{"formula": "CdBeSe2", "sg": "Pna21, orthorhombic", "case": "(010) face, 11.9 Å thick layer", "xc": "HSE12s", "remark": "doubtful: it includes the strain energy of another functional's geometry", "surface energy [J/m²]": 0.3}
{"formula": "Ti5Ir6Zn", "sg": "Immm", "case": "(001) surface, 18.5 Å film", "xc": "DFT (LDA)", "remark": "doubtful: it includes the strain energy of another functional's geometry", "surface energy [J/m²]": 3.2}
{"formula": "PtMo4Ta5", "sg": "P4/mmm, tetragonal", "case": "(110) face, 4.6 Å thick layer", "xc": "r2SCAN+SOC", "remark": "doubtful: it includes the strain energy of another functional's geometry", "surface energy [J/m²]": 2.7}
{"formula": "Ti4MgN5", "sg": "Immm, orthorhombic", "case": "(001) face, 22.4 Å thick layer", "xc": "DFT-PBEsol", "surface energy [J/m²]": 3.2}
{"formula": "RuPt2Al4", "sg": "R-3m", "case": "(0001) surface, 13.7 Å film", "xc": "DFT-PBEsol", "surface energy [J/m²]": 1.7}
{"formula": "Ga2PdY", "sg": "Cmcm, orthorhombic", "case": "(010) face, 5.0 Å thick layer", "xc": "PET-MAD-S 1.6 (machine-learned potential)", "surface energy [J/m²]": 1.2}
{"formula": "TlAcSe2", "sg": "R-3m, rhombohedral", "case": "(11-20) face, 13.5 Å thick layer", "xc": "MACE-MPA-0 (machine-learned potential)", "surface energy [J/m²]": 0.6}
{"formula": "BiHfMg", "sg": "P4/nmm, tetragonal", "case": "(100) face, 10.8 Å thick layer", "xc": "r2SCAN+SOC", "surface energy [J/m²]": 1.1}
{"formula": "CaSn2Te3", "sg": "P-3m1", "case": "(11-20) surface, 4.5 Å film", "xc": "DFT-PBEsol", "surface energy [J/m²]": 0.3}
{"formula": "Tl2HgBr4", "sg": "C2/m", "case": "(100) surface, 11.8 Å film", "xc": "DFT-r2SCAN", "surface energy [J/m²]": 0.2}
{"formula": "CuNiLaSi2", "sg": "P4/nmm, tetragonal", "case": "(100) face, 6.1 Å thick layer", "xc": "DFT-HSE06", "remark": "doubtful: it includes the strain energy of another functional's geometry", "surface energy [J/m²]": 1.6}
{"formula": "K3InBr4", "sg": "I4/mmm", "case": "(100) surface, 6.5 Å film", "xc": "MACE-MPA-0 (machine-learned potential)", "surface energy [J/m²]": 0.1}
{"formula": "half-Heusler IrZrAs", "sg": "F-43m, cubic", "case": "(110) face, 8.6 Å thick layer", "xc": "DFT-r2SCAN", "surface energy [J/m²]": 1.8}
{"formula": "ScPt2Zn", "sg": "P4/mmm", "case": "(110) surface, 7.0 Å film", "xc": "DFT-PBEsol", "surface energy [J/m²]": 1.3}
{"formula": "SnLa2MgO6", "sg": "R-3, rhombohedral", "case": "(11-20) face, 11.4 Å thick layer", "xc": "optB88-vdW", "remark": "doubtful: it includes the strain energy of another functional's geometry", "surface energy [J/m²]": 1.3}
{"formula": "Ca4AuSnN2", "sg": "Amm2", "case": "(110) surface, 4.3 Å film", "xc": "DFT-r2SCAN", "surface energy [J/m²]": 0.9}
{"formula": "GaCu2La2", "sg": "P4/mbm, tetragonal", "case": "(101) face, 5.2 Å thick layer", "xc": "r2SCAN+D4", "surface energy [J/m²]": 1.1}
{"formula": "Nb2TaHfC4", "sg": "R3m, rhombohedral", "case": "(11-20) face, 7.9 Å thick layer", "xc": "r2SCAN+SOC", "remark": "doubtful: it includes the strain energy of another functional's geometry", "surface energy [J/m²]": 3.4}
{"formula": "IrHfCa", "sg": "P4/nmm, tetragonal", "case": "(100) face, 11.2 Å thick layer", "xc": "DFT-HSE06", "remark": "doubtful: it includes the strain energy of another functional's geometry", "surface energy [J/m²]": 1.3}
{"formula": "PdBaS2", "sg": "Cmcm, orthorhombic", "case": "(110) face, 17.0 Å thick layer", "xc": "DFT (LDA)", "remark": "doubtful: it includes the strain energy of another functional's geometry", "surface energy [J/m²]": 0.4}
{"formula": "rhombohedral In2O3", "case": "(11-20) face, 11.0 Å thick layer", "xc": "DFT-HSE06", "surface energy [J/m²]": 1.4}
{"formula": "TaAl", "sg": "P63/mmc", "case": "(10-10) surface, 12.6 Å film", "xc": "DFT-r2SCAN", "surface energy [J/m²]": 2.1}
{"formula": "LaAu2ZnAl", "sg": "I-4m2", "case": "(100) surface, 6.3 Å film", "xc": "DFT-PBEsol", "surface energy [J/m²]": 1.3}
{"formula": "Sn2Ga3PtY3", "sg": "P-62m, hexagonal", "case": "(10-10) face, 12.5 Å thick layer", "xc": "DFT-HSE06", "remark": "doubtful: it includes the strain energy of another functional's geometry", "surface energy [J/m²]": 0.7}
{"formula": "CoPt8", "sg": "I4/mmm", "case": "(110) surface, 11.7 Å film", "xc": "EAM (force field)", "surface energy [J/m²]": 2.3}
{"formula": "SnIrMnTi", "sg": "F-43m, cubic", "case": "(110) face, 4.4 Å thick layer", "xc": "PET-OMat-S (machine-learned potential)", "surface energy [J/m²]": 1.4}
{"formula": "Sn6Ni4Ca", "sg": "I-42m, tetragonal", "case": "(001) face, 4.7 Å thick layer", "xc": "optB88-vdW", "remark": "doubtful: it includes the strain energy of another functional's geometry", "surface energy [J/m²]": 0.9}
{"formula": "Ag2Au8Cr", "sg": "P-1, triclinic", "case": "(001) face, 7.6 Å thick layer", "xc": "DFT-r2SCAN", "remark": "not the ground state; doubtful: it includes the strain energy of another functional's geometry", "surface energy [J/m²]": 1.1}
{"formula": "CuTiB", "sg": "Cmcm, orthorhombic", "case": "(001) face, 4.5 Å thick layer", "xc": "DFT-HSE06", "remark": "doubtful: it includes the strain energy of another functional's geometry", "surface energy [J/m²]": 2.9}
{"formula": "Ru2HoSi2", "sg": "I4/mmm, tetragonal", "case": "(100) face, 4.1 Å thick layer", "xc": "optPBE-vdW", "remark": "doubtful: it includes the strain energy of another functional's geometry", "surface energy [J/m²]": 2.1}
{"formula": "PbY2Te4", "sg": "C2/m, monoclinic", "case": "(001) face, 20.4 Å thick layer", "xc": "DFT-PBEsol", "surface energy [J/m²]": 0.6}
{"formula": "Mg2La8In", "sg": "C2/m", "case": "(001) surface, 15.2 Å film", "xc": "r2SCAN+SOC", "remark": "doubtful: it includes the strain energy of another functional's geometry", "surface energy [J/m²]": 0.9}